Calculated properties

Ca3CrO5 [P4/nmm] / r2SCAN+U / theoretical density: 3.22 g/cc
Zn5Ag2Ni [Amm2] / LDA / average volume per atom: 13.4 Å³ per atom
SrB2C2 [I4/mcm], (001) surface / r2SCAN / surface formation energy: 1.29 J m⁻²
SnAs7 [R-3m] / r2SCAN+rVV10 / average volume per atom: 22.9 Å³ per atom
Mo2HfMnZn2Ba6O18 [I4/mmm] / r2SCAN / average volume per atom: 13.3 Å³ per atom
CuHgI3 [C2221], interstitial H / the study of a defect (r2SCAN+rVV10, against HSE06's band edges) / E_f(defect) at E_F = (E_V + E_C)/2 for the most favorable chemical potentials: 1.76 eV
GaAlP2 [Pmc21], (010) surface / r2SCAN / IP: 5.71 eV
beryllium carbonate (BeCO3) [P3_121] / G0W0 from r2SCAN / computed fundamental band gap from G₀W₀: 10.07 eV
Al7AuSr2 [P-4m2] / r2SCAN / theoretical density: 4.29 g/cc / formation energy ΔE_cp relative to the most competing phases: 44 meV atom⁻¹ / cohesive energy of the solid: 3.58 eV/atom / DOS at the Fermi level: 0.23 per eV per atom
Ba2XeO6 [Fm-3m] / r2SCAN / theoretical density: 5.79 g/cc / formation energy ΔE_cp relative to the most competing phases: 207 meV atom⁻¹ / cohesive energy of the solid: 3.54 eV/atom
SnHf2B3 [P-3m1] / r2SCAN / formation enthalpy: -0.81 eV/atom
cubic NiP2 [Pa-3], interstitial H / LDA / H–host binding energy for a single guest atom: -0.71 eV / relaxation volume of one H interstitial: 3.5 Å³ / ΔM_tot of the cell on adding one H atom: 0.00 μ_B
SnPt8 [I4/mmm], neutral vacant Pt site, Pt-rich limit / r2SCAN / energy of formation: 0.35 eV
Ba2AgScO4 [P4/mmm], (102) surface / r2SCAN / surface formation energy: 0.93 J m⁻²
AgYSe2 [Pnma], As dopant on a Se site / the study of a defect (r2SCAN, against HSE06's band edges) / E_f(defect) at E_F = (E_V + E_C)/2 for the most favorable chemical potentials: 0.95 eV
ordered Sn0.5Ge0.5Se2 [I-4], (110) surface plane / r2SCAN+rVV10 / surface formation energy: 0.45 J m⁻²
Cs2HgRuC6N6 [Fm-3m] / r2SCAN / average volume per atom: 21.2 Å³ per atom
AlLa3Se6 [Cmc2_1], As dopant on a Se site / r2SCAN, against HSE06's band edges / dopant acceptor ionization energy E_A − E_V: 0.71 eV / deepest defect transition level, from the nearer of the VBM and CBM: 0.71 eV
LiB18N18 [C2/m] / r2SCAN+D4 / average volume per atom: 8.7 Å³ per atom
In2Ru4Ta3 [I4/mmm] / r2SCAN / theoretical density: 12.64 g/cc / formation energy ΔE_cp relative to the most competing phases: 95 meV atom⁻¹ / cohesive energy of the solid: 6.26 eV/atom / DOS at the Fermi level: 0.65 per eV per atom
zirconium oxysulfide (ZrOS) [P2_13], N dopant on an O site / the study of a defect (r2SCAN, against HSE06's band edges) / E_f(defect) at E_F = (E_V + E_C)/2 for the most favorable chemical potentials: 0.84 eV
PdBaAs [P2_13], (110) surface plane, slab: large / r2SCAN / hydrogen adsorption energy calculated with the r²SCAN functional: -0.39 eV / energy of adsorption of CO (r²SCAN meta-GGA): -1.49 eV / ΔE(H*) − ΔE(CO*) computed with r2SCAN: 1.10 eV
Gd6WO12 [R-3] / r2SCAN / net magnetic moment μ: 0.00 Bohr magnetons per atom
SnGa3HgTa14C10 [P3m1] / r2SCAN / formation enthalpy: -0.59 eV/atom